Simulation summary

DFT-LDA run on SiGe in P21/m, S substituting for Ge (next to 3 Ge and 1 Si), under +2% of biaxial strain in the (001) plane ({110} on the underlying cubic axes), 1 in 16 (remark: doubtful: it includes the strain energy of another functional's geometry) finished: ΔE_sub = 0.90 eV